Co3Ga2Ge (space group Cmmm)
functional: r²SCAN
spin-spiral stabilization energy relative to the most stable collinear configuration: 0.0 meV per magnetic atom
relative reduction in the energy cost of a spin twist due to competing magnetic couplings: 35 %
canting angle from collinear alignment of the spin spiral's closest spins that rotate relative to each other: 0.00 degrees
turn angle per unit length of the magnetic spiral: 0 ° per nm

Be4MnO5 (space group Cmc21)
functional: r2SCAN+U
spin-spiral stabilization energy relative to the most stable collinear configuration: 0.0 meV per magnetic atom
turn angle per unit length of the magnetic spiral: 0 ° per nm
canting angle from collinear alignment of the spin spiral's closest spins that rotate relative to each other: 0.00 degrees
relative reduction in the energy cost of a spin twist due to competing magnetic couplings: 0.00 %

Fe3GaAs2 (space group No. 166)
functional: r²SCAN
spin-spiral stabilization energy relative to the most stable collinear configuration: 0.0 meV per magnetic atom
turn angle per unit length of the magnetic spiral: 0 ° per nm
canting angle from collinear alignment of the spin spiral's closest spins that rotate relative to each other: 0.00 degrees
relative reduction in the energy cost of a spin twist due to competing magnetic couplings: 30 %

Sr2IrO5 (space group No. 33)
functional: r²SCAN
spin-spiral stabilization energy relative to the most stable collinear configuration: 2.3 meV per magnetic atom
turn angle per unit length of the magnetic spiral: 199 ° per nm
modulation period of the spiral spin structure: 18 Å

Cu8Cr4Ge7O24 (space group P2/m)
functional: r2SCAN+U
spin-spiral stabilization energy relative to the most stable collinear configuration: 0.0 meV per magnetic atom
canting angle from collinear alignment of the spin spiral's closest spins that rotate relative to each other: 0.00 degrees
turn angle per unit length of the magnetic spiral: 0 ° per nm

Mn3Co4Ga5 (space group No. 10)
functional: r²SCAN
spin-spiral stabilization energy relative to the most stable collinear configuration: 21.7 meV per magnetic atom
turn angle per unit length of the magnetic spiral: 297 ° per nm
modulation period of the spiral spin structure: 12 Å
canting angle from collinear alignment of the spin spiral's closest spins that rotate relative to each other: 35 degrees

LiMg8Mn2ScV3O15 (space group Cm)
functional: r2SCAN+U
spin-spiral stabilization energy relative to the most stable collinear configuration: 3.9 meV per magnetic atom
canting angle from collinear alignment of the spin spiral's closest spins that rotate relative to each other: 39 degrees

Gd3In5O12 (space group No. 164)
functional: r²SCAN
spin-spiral stabilization energy relative to the most stable collinear configuration: 0.5 meV per magnetic atom

MnS (space group Ibam)
functional: r²SCAN
spin-spiral stabilization energy relative to the most stable collinear configuration: 5.4 meV per magnetic atom
turn angle per unit length of the magnetic spiral: 85 ° per nm
modulation period of the spiral spin structure: 42 Å
canting angle from collinear alignment of the spin spiral's closest spins that rotate relative to each other: 7 degrees

Mn2Co2Si (space group No. 166)
functional: r²SCAN
spin-spiral stabilization energy relative to the most stable collinear configuration: 0.0 meV per magnetic atom
turn angle per unit length of the magnetic spiral: 0 ° per nm
canting angle from collinear alignment of the spin spiral's closest spins that rotate relative to each other: 0.00 degrees

Fe2MoO6 (space group No. 60)
functional: r²SCAN
spin-spiral stabilization energy relative to the most stable collinear configuration: 0.0 meV per magnetic atom
turn angle per unit length of the magnetic spiral: 0 ° per nm
canting angle from collinear alignment of the spin spiral's closest spins that rotate relative to each other: 0.00 degrees
relative reduction in the energy cost of a spin twist due to competing magnetic couplings: 0.00 %

Mg3IrO6 (space group No. 163)
functional: r²SCAN
spin-spiral stabilization energy relative to the most stable collinear configuration: 3.0 meV per magnetic atom
turn angle per unit length of the magnetic spiral: 476 ° per nm
modulation period of the spiral spin structure: 8 Å

MnFeF5 (space group No. 15)
functional: r2SCAN+U
spin-spiral stabilization energy relative to the most stable collinear configuration: 1.4 meV per magnetic atom
turn angle per unit length of the magnetic spiral: 253 ° per nm
modulation period of the spiral spin structure: 14 Å
canting angle from collinear alignment of the spin spiral's closest spins that rotate relative to each other: 47 degrees

Li2MnSn2Ta4S9 (space group No. 160)
functional: r2SCAN+rVV10
spin-spiral stabilization energy relative to the most stable collinear configuration: 38.1 meV per magnetic atom
turn angle per unit length of the magnetic spiral: 358 ° per nm
modulation period of the spiral spin structure: 10 Å
canting angle from collinear alignment of the spin spiral's closest spins that rotate relative to each other: 60 degrees

TiMn2Pd2 (space group No. 71)
functional: r²SCAN
spin-spiral stabilization energy relative to the most stable collinear configuration: 0.0 meV per magnetic atom
turn angle per unit length of the magnetic spiral: 0 ° per nm
canting angle from collinear alignment of the spin spiral's closest spins that rotate relative to each other: 0.00 degrees
relative reduction in the energy cost of a spin twist due to competing magnetic couplings: 0.00 %

K4Fe3GaO8 (space group No. 9)
functional: r2SCAN+U
spin-spiral stabilization energy relative to the most stable collinear configuration: 6.0 meV per magnetic atom
canting angle from collinear alignment of the spin spiral's closest spins that rotate relative to each other: 75 degrees

Ni2InRuO6 (space group No. 146)
functional: r2SCAN+U
spin-spiral stabilization energy relative to the most stable collinear configuration: 0.0 meV per magnetic atom
turn angle per unit length of the magnetic spiral: 0 ° per nm
canting angle from collinear alignment of the spin spiral's closest spins that rotate relative to each other: 0.00 degrees

Mn2Fe2O7 (space group No. 227)
functional: r²SCAN
spin-spiral stabilization energy relative to the most stable collinear configuration: 0.0 meV per magnetic atom
turn angle per unit length of the magnetic spiral: 0 ° per nm
canting angle from collinear alignment of the spin spiral's closest spins that rotate relative to each other: 0.00 degrees
relative reduction in the energy cost of a spin twist due to competing magnetic couplings: 20 %

Cu4FeAl3O8 (space group No. 164)
functional: r2SCAN+U
spin-spiral stabilization energy relative to the most stable collinear configuration: 1.0 meV per magnetic atom
turn angle per unit length of the magnetic spiral: 274 ° per nm
modulation period of the spiral spin structure: 13 Å
canting angle from collinear alignment of the spin spiral's closest spins that rotate relative to each other: 79 degrees

SrMnO(BO3) (space group No. 62)
functional: r2SCAN+U
spin-spiral stabilization energy relative to the most stable collinear configuration: 0.0 meV per magnetic atom
canting angle from collinear alignment of the spin spiral's closest spins that rotate relative to each other: 0.00 degrees
turn angle per unit length of the magnetic spiral: 0 ° per nm

MnAl2 (space group No. 71)
functional: r²SCAN
spin-spiral stabilization energy relative to the most stable collinear configuration: 13.7 meV per magnetic atom
turn angle per unit length of the magnetic spiral: 323 ° per nm
modulation period of the spiral spin structure: 11 Å
canting angle from collinear alignment of the spin spiral's closest spins that rotate relative to each other: 90 degrees

La4GdO7 (space group Cm)
functional: r²SCAN
spin-spiral stabilization energy relative to the most stable collinear configuration: 1.7 meV per magnetic atom
turn angle per unit length of the magnetic spiral: 277 ° per nm
modulation period of the spiral spin structure: 13 Å
canting angle from collinear alignment of the spin spiral's closest spins that rotate relative to each other: 72 degrees

FeCoAs2 (space group No. 11)
functional: r²SCAN
spin-spiral stabilization energy relative to the most stable collinear configuration: 0.0 meV per magnetic atom
turn angle per unit length of the magnetic spiral: 0 ° per nm
canting angle from collinear alignment of the spin spiral's closest spins that rotate relative to each other: 0.00 degrees

CaCu3O4 (space group No. 223)
functional: r2SCAN+U
spin-spiral stabilization energy relative to the most stable collinear configuration: 0.0 meV per magnetic atom
turn angle per unit length of the magnetic spiral: 0 ° per nm
canting angle from collinear alignment of the spin spiral's closest spins that rotate relative to each other: 0.00 degrees
relative reduction in the energy cost of a spin twist due to competing magnetic couplings: 85 %

LiNiOF (space group No. 59)
functional: r2SCAN+U
spin-spiral stabilization energy relative to the most stable collinear configuration: 0.0 meV per magnetic atom
turn angle per unit length of the magnetic spiral: 0 ° per nm
canting angle from collinear alignment of the spin spiral's closest spins that rotate relative to each other: 0.00 degrees
relative reduction in the energy cost of a spin twist due to competing magnetic couplings: 100 %

NaCuNi3O8 (space group No. 194)
functional: r2SCAN+U
spin-spiral stabilization energy relative to the most stable collinear configuration: 3.8 meV per magnetic atom
modulation period of the spiral spin structure: 8 Å
canting angle from collinear alignment of the spin spiral's closest spins that rotate relative to each other: 60 degrees
turn angle per unit length of the magnetic spiral: 428 ° per nm

Ba4TiIr2O12 (space group No. 166)
functional: r²SCAN
spin-spiral stabilization energy relative to the most stable collinear configuration: 0.6 meV per magnetic atom
modulation period of the spiral spin structure: 23 Å
canting angle from collinear alignment of the spin spiral's closest spins that rotate relative to each other: 45 degrees
turn angle per unit length of the magnetic spiral: 156 ° per nm

LiCu2FeAl2O6 (space group No. 166)
functional: r2SCAN+U
spin-spiral stabilization energy relative to the most stable collinear configuration: 1.2 meV per magnetic atom
turn angle per unit length of the magnetic spiral: 272 ° per nm
modulation period of the spiral spin structure: 13 Å
canting angle from collinear alignment of the spin spiral's closest spins that rotate relative to each other: 78 degrees

MnFeVO5 (space group No. 62)
functional: r2SCAN+U
spin-spiral stabilization energy relative to the most stable collinear configuration: 0.0 meV per magnetic atom
turn angle per unit length of the magnetic spiral: 0 ° per nm
canting angle from collinear alignment of the spin spiral's closest spins that rotate relative to each other: 0.00 degrees
relative reduction in the energy cost of a spin twist due to competing magnetic couplings: 75 %

MnFe2Pd (space group No. 71)
functional: r²SCAN
spin-spiral stabilization energy relative to the most stable collinear configuration: 0.0 meV per magnetic atom
turn angle per unit length of the magnetic spiral: 0 ° per nm
canting angle from collinear alignment of the spin spiral's closest spins that rotate relative to each other: 0.00 degrees
relative reduction in the energy cost of a spin twist due to competing magnetic couplings: 25 %

FeAlO3 (space group No. 12)
functional: r2SCAN+U
spin-spiral stabilization energy relative to the most stable collinear configuration: 7.8 meV per magnetic atom
turn angle per unit length of the magnetic spiral: 298 ° per nm
modulation period of the spiral spin structure: 12 Å
canting angle from collinear alignment of the spin spiral's closest spins that rotate relative to each other: 89 degrees

Fe2TiO5 (space group Cmcm)
functional: r2SCAN+U
spin-spiral stabilization energy relative to the most stable collinear configuration: 0.0 meV per magnetic atom
turn angle per unit length of the magnetic spiral: 0 ° per nm
canting angle from collinear alignment of the spin spiral's closest spins that rotate relative to each other: 0.00 degrees